Simulation summary

Task: estimate the PET-OMat-S (machine-learned potential) result for intermetallic TiPd₂In (space group Fm3̄m, No. 225).
Answer: ΔHf -0.57 eV atom⁻¹